DFT results

LAK with a full core hole on r²SCAN geometries run on a-InGaZnO4 at a low density of 4.75 g/cm³, O atom (neighbours Zn at 1.87 Å (which has 4 O), Zn at 1.99 Å (4 O), Zn at 2.06 Å (5 O), In at 2.24 Å (5 O)), defect-free, quenched sample 3, 1 eV broadening, energy scale calibrated to ZnO's measured peak (remark: not checked against measurements; a learned potential made the glass) finished: X-ray absorption cross-section σ at O K-edge peak 1 of 3 = 1.01 Mb, O K-edge XANES peak height (absolute cross section, 2nd of 3 peaks) = 0.58 Mb, maximum cross-section of the 3rd of 3 peaks in the O K-edge absorption spectrum = 0.54 Mb